First-principles data

crystal & system & functional & remark & result \\
\hline
an isolated pair of neutral Li and Cd atoms & lowest electronic state found & scalar-relativistic r²SCAN & - & excitation energy from the lowest to the next electron configuration found at 1.6 Å 0.28 eV; excitation energy from the lowest to the next electron configuration found at 1.8 Å 0.06 eV; excitation energy from the lowest to the next electron configuration found at 2 Å 0.17 eV; excitation energy from the lowest to the next electron configuration found at 2.2 Å 0.39 eV; excitation energy from the lowest to the next electron configuration found at 2.4 Å 0.59 eV; excitation energy from the lowest to the next electron configuration found at 2.6 Å 0.77 eV \\
InGaZnO$_{4}$ (amorphous, low density, 4.75 g/cm³) & O atom (bonded to 1 In and 2 Zn; 3.06 Å from the defect) at an O vacancy holding two H (charge 0; as two H on metals; the missing O was bonded to 2 In and 1 Zn; nearest metals In at 2.1 Å, In at 2.5 Å, Zn at 2.5 Å, Zn at 2.6 Å and Zn at 3.7 Å) & LAK on r²SCAN geometries & such values missed their lab check; a learned potential made the glass & ¹⁷O quadrupole coupling constant (C_Q) 4.84 MHz \\